DFT results

According to r2SCAN+rVV10, UInFeSe$_3$ in Cmcm, orthorhombic has a volume of 25.6 Å³ per atom.